First-principles data

Within optB88-vdW//r²SCAN+rVV10, the reaction O-H* + HfCp(OMe)3 → O-Hf(OMe)3* + CpH (HfCp(OMe)3 = (cyclopentadienyl)trimethoxohafnium) at a full inhibitor layer of acetic acid (bound by AcOH + OH* → C2H3O2* + H2O; 6.7 per nm²), less one molecule per cell, on OH-terminated amorphous HfO2 (6.7 OH nm⁻²) (1.19 nm² cell) (remark: not checked against measurements; a surface atom is drawn up, over an unknown barrier; one patch of a glass that a learned potential made) is found to have a reaction energy from the separated reactants to the adsorbed products of -0.83 eV and an energy of the separated products relative to the separated reactants of -0.58 eV.